Computed values

## GaAgCdSe2S (P1, No. 1)
GW (G0W0 from r2SCAN) results
calculated VBM–CBM gap: 1.05 eV

## BaAu2Ga2 (I4/mmm), +2.25% uniaxial strain along [001], other dimensions held
HSE12 results
calculated VBM–CBM gap: 0.00 eV